First-principles data

| crystal | symmetry | system | method | remark | result |
|---|---|---|---|---|---|
| ilmenite-type zinc metatitanate | R-3 | uniaxially strained by +2.25% along [0001] | PBEsol | - | strain energy per atom 3.311 meV per atom; σ (uniaxial, tension positive) 4.626 GPa |
| AgLuOS | Cmme | - | HSE06 | doubtful | directionally averaged hole effective mass (harmonic mean) 0.473 m_e |
| Pb3SiGe8 | P1 | - | LDA | doubtful: it includes the strain energy of another functional's geometry | enthalpy of formation 0.17 eV atom⁻¹ |
| CoGe₂IrY | I-4m2 | - | PBEsol | - | calculated bandgap energy 0.00 eV |
| Ti₃W₅ | Pmm2 | - | PBEsol | - | lowest optical-branch frequency at the BZ center (negative for an imaginary mode) 86.27 cm⁻¹ |
| LiSbS2 | Pnma | - | HSE06+D3(BJ) | - | Debye characteristic temperature from elastic data 245.6 K |
| BaAl₂S₄ (barium thioaluminate) | I422 | - | optB88-vdW | - | bulk modulus 37 GPa |
| In2Ga3As4P | Cm | - | MACE-MPA-0 (machine-learned potential) | - | Voigt–Reuss–Hill shear modulus 27.53 GPa; Young's modulus E in the Hill approximation 71.49 GPa; highest phonon frequency at q = 0 for the cell used in the calculation 325.9 cm⁻¹; energy relative to the composition-weighted average of Ga₅As₄P and In₅As₄P in their Imm2 forms 19.85 meV per atom; ν (Hill average) 0.299; empirically estimated Vickers hardness 4.156 GPa |
| ScInBiO2 | I4mm | +2.4% biaxial strain in the (001) plane | r2SCAN | - | electronic density of states near the Fermi level (within about 0.2 eV) 0.209 states/eV per atom; strain energy per atom 12.34 meV per atom; mean in-plane stress σ_∥ (positive = tensile) 4.284 GPa |
| MgPbSe₂ | R3m | - | rVV10 | - | conduction-band effective mass 0.33 m_e |
| Co₄HfSc | F-43m | - | PET-OMat-S (machine-learned potential) | - | enthalpy of formation -0.36 eV atom⁻¹ |
| Pt₂Sc₂Zn | C2/m | - | MACE-MPA-0 (machine-learned potential) | - | highest phonon frequency at q = 0 for the cell used in the calculation 250.7 cm⁻¹ |